crystal & space group & system & theory & result \\
\hline
CaAl₄ & I4/mmm & (100) surface, d_slab = 6.4 Å & HISS & average DOS within approximately ±0.2 eV of the Fermi level 0.405 states/eV per atom \\
NbPdSi & Pnma & - & TM & average DOS within approximately ±0.4 eV of the Fermi level 0.564 states/eV per atom \\